compound & symmetry & system & functional & remark & substitution energy E$_{sub}$ [eV] \\
\hline
In$_{5}$P$_{2}$AsSb$_{2}$ & F222 & Fe atom occupying an In lattice site (next to 4 Sb), 1 in every 15 substituted & AM05 & doubtful: it includes the strain energy of another functional's geometry & 1.59 \\